Compound & Case & Theory & Remark & Result \\
\hline
low-density amorphous structure of InGaZnO$_{4}$ at 5.24 grams per cubic centimetre & In atom (bonded to 6 O; 2.78 Å from the defect) at interstitial H (charge +1; as a hydroxyl; nearest metals Zn at 2.5 Å, Zn at 2.5 Å, In at 2.8 Å, In at 2.8 Å and Ga at 2.9 Å) & HSE06 on r2SCAN geometries & such values missed their lab check, which had only other elements; a learned potential made the glass; includes a lasting rearrangement of the glass & indium-115 quadrupolar coupling C_Q -319 MHz \\
a-In–Ga–Zn–O with cation ratio In:Ga:Zn = 3:1:2 & In atom (bonded to 6 O; to 5 O without the defect; 2.60 Å from the defect) at interstitial H (charge -1; as a hydroxyl; nearest metals In at 2.6 Å, In at 2.6 Å, Ga at 2.7 Å, Zn at 2.8 Å and In at 3.1 Å) & LAK on r2SCAN geometries & such values missed their lab check, which had only other elements; a learned potential made the glass; it may ionize in a larger cell; metals trap two of the electrons, and in HSE06 such forms are almost never as stable as charge +1 & indium-115 quadrupolar coupling C_Q 124 MHz \\
a-In–Ga–Zn–O with cation ratio In:Ga:Zn = 2:1:1 & In atom (bonded to 6 O; 3.71 Å from the defect) at an O vacancy (charge 0; the missing O was bonded to 2 In, 1 Ga and 1 Zn; nearest metals Ga at 1.7 Å, In at 2.0 Å, In at 2.2 Å, Zn at 2.2 Å and Zn at 3.1 Å) & HSE06 on r2SCAN geometries & such values missed their lab check, which had only other elements; a learned potential made the glass; it may ionize in a larger cell & indium-115 quadrupolar coupling C_Q -282 MHz \\
amorphous In-Ga-Zn oxide (In:Ga:Zn = 2:1:2) & In atom (bonded to 5 O and 1 H; to 6 O without the defect; 2.16 Å from the defect) at an O vacancy holding two H (charge 0; as two H on metals; the missing O was bonded to 2 In, 1 Ga and 1 Zn; nearest metals Zn at 1.9 Å, In at 2.2 Å, Ga at 2.3 Å, In at 2.6 Å and Zn at 3.1 Å) & HSE06 on r2SCAN geometries & such values missed their lab check, which had only other elements; a learned potential made the glass; includes a lasting rearrangement of the glass & indium-115 quadrupolar coupling C_Q -235 MHz \\
a-In–Ga–Zn–O with cation ratio In:Ga:Zn = 5:1:3 & In atom (bonded to 5 O; to 6 O without the defect; 2.68 Å from the defect) at an O vacancy (charge 0; the missing O was bonded to 2 In and 2 Zn; nearest metals Zn at 1.7 Å, Zn at 1.8 Å, In at 2.4 Å, In at 2.7 Å and Zn at 2.7 Å) & LAK on r2SCAN geometries & such values missed their lab check, which had only other elements; a learned potential made the glass; the sign means little, as η is near 1 & indium-115 quadrupolar coupling C_Q -214 MHz \\
a-In–Ga–Zn–O with cation ratio In:Ga:Zn = 1:2:1 & In atom (bonded to 5 O; 3.58 Å from the defect) at an O vacancy holding one H (charge -1; as H on metal; the missing O was bonded to 1 In and 2 Ga; nearest metals Ga at 1.9 Å, In at 2.5 Å, Ga at 2.7 Å, In at 3.0 Å and In at 3.6 Å) & HSE06 on r2SCAN geometries & such values missed their lab check, which had only other elements; a learned potential made the glass; metals trap two of the electrons, and in HSE06 such forms are almost never as stable as charge +1; includes a lasting rearrangement of the glass & indium-115 quadrupolar coupling C_Q -286 MHz \\
amorphous In-Ga-Zn oxide (In:Ga:Zn = 2:2:1) & In atom (bonded to 6 O; 2.90 Å from the defect) at interstitial H (charge +1; as a hydroxyl; nearest metals Ga at 2.5 Å, In at 2.7 Å, Ga at 2.8 Å, Zn at 2.8 Å and In at 2.9 Å) & HSE06 on r2SCAN geometries & such values missed their lab check, which had only other elements; a learned potential made the glass & indium-115 quadrupolar coupling C_Q 99 MHz \\
amorphous In-Zn oxide (In:Zn = 1:2) & In atom (bonded to 6 O; 3.59 Å from the defect) at interstitial H (charge -1; as a hydroxyl; nearest metals In at 2.6 Å, Zn at 2.7 Å, In at 2.8 Å, Zn at 2.8 Å and Zn at 2.9 Å) & LAK on r2SCAN geometries & such values missed their lab check, which had only other elements; a learned potential made the glass; metals trap two of the electrons, and in HSE06 such forms are almost never as stable as charge +1; includes a lasting rearrangement of the glass & indium-115 quadrupolar coupling C_Q 283 MHz \\
a-In-Zn-O (cation ratio In:Zn = 5:1) & In atom (bonded to 5 O; to 6 O without the defect; 2.50 Å from the defect) at an O vacancy (charge +2; the missing O was bonded to 4 In; nearest metals In at 2.3 Å, In at 2.5 Å, In at 2.6 Å, In at 2.7 Å and Zn at 3.2 Å) & HSE06 on r2SCAN geometries & such values missed their lab check, which had only other elements; a learned potential made the glass & indium-115 quadrupolar coupling C_Q -135 MHz \\
a-In-Ga-O (cation ratio In:Ga = 2:1) & In atom (bonded to 5 O at 2.09 to 2.52 Å), quenched structure 2, no defects & HSE06 on r2SCAN geometries & such values missed their lab check, which had only other elements; a learned potential made the glass & indium-115 quadrupolar coupling C_Q -231 MHz \\
a-In–Ga–Zn–O with cation ratio In:Ga:Zn = 2:3:1 & In atom (neighbours O at 2.10, 2.12, 2.22, 2.25 and 2.64 Å; H at 1.79 Å; nearest metal Ga at 3.25 Å; 1.79 Å from the defect) at interstitial H (charge -1; as H on metal; nearest metals In at 1.8 Å, Ga at 1.8 Å, Zn at 2.8 Å, Ga at 3.0 Å and In at 3.1 Å) & DFT-r2SCAN & such values missed their lab check, which had only other elements; a learned potential made the glass; usually not the lowest form at this charge & indium-115 quadrupolar coupling C_Q -295 MHz; EFG asymmetry parameter η 0.17 \\
a-In$_{2}$O$_{3}$ & In atom (bonded to 6 O at 2.11 to 2.32 Å), quenched structure 2, no defects & r2SCAN with semicore states & such values missed their lab check, which had only other elements; a learned potential made the glass & indium-115 quadrupolar coupling C_Q 259 MHz \\
a-In–Ga–Zn–O with cation ratio In:Ga:Zn = 5:1:6 & In atom (bonded to 6 O; to 5 O without the defect; 3.69 Å from the defect) at an O vacancy holding one H (charge -1; as H on metal; the missing O was bonded to 1 In, 1 Ga and 1 Zn; nearest metals In at 1.7 Å, In at 2.0 Å, In at 2.3 Å, Zn at 2.3 Å and Zn at 3.7 Å) & HSE06 on r2SCAN geometries & such values missed their lab check, which had only other elements; a learned potential made the glass; the structure isn't a minimum in HSE06; metals trap two of the electrons, and in HSE06 such forms are almost never as stable as charge +1 & indium-115 quadrupolar coupling C_Q -150 MHz \\
amorphous In-Zn oxide (In:Zn = 2:1) & In atom (bonded to 6 O at 2.11 to 2.44 Å), defect-free, quenched sample 2 & r2SCAN with semicore states & such values missed their lab check, which had only other elements; a learned potential made the glass & indium-115 quadrupolar coupling C_Q 317 MHz \\
a-In-Zn-O (cation ratio In:Zn = 1:1) & In atom (bonded to 6 O; 2.34 Å from the defect) at an O vacancy (charge +2; the missing O was bonded to 4 In; nearest metals In at 2.1 Å, In at 2.3 Å, In at 2.3 Å, In at 2.6 Å and Zn at 3.0 Å) & HSE06 on r2SCAN geometries & such values missed their lab check, which had only other elements; a learned potential made the glass & indium-115 quadrupolar coupling C_Q 186 MHz \\
a-In–Ga–Zn–O with cation ratio In:Ga:Zn = 4:1:1 & In atom (bonded to 5 O; 3.18 Å from the defect) at interstitial H (charge -1; as a hydroxyl; nearest metals Ga at 2.5 Å, In at 2.6 Å, In at 2.7 Å, Ga at 2.8 Å and In at 3.1 Å) & DFT-r2SCAN & such values missed their lab check, which had only other elements; a learned potential made the glass; metals trap two of the electrons, and in HSE06 such forms are almost never as stable as charge +1; includes a lasting rearrangement of the glass & indium-115 quadrupolar coupling C_Q 302 MHz; EFG asymmetry parameter η 0.49 \\